Simulation summary

Ta2Te3 (P63/mmc)
functional: r2SCAN+rVV10
elastic shear modulus: 28 GPa
modulus of elasticity: 71 GPa